r2SCAN meta-GGA gives tetragonal Mg2ScNi3 (space group P4/mmm, tetragonal) an average volume per atom of 14.4 A^3/atom.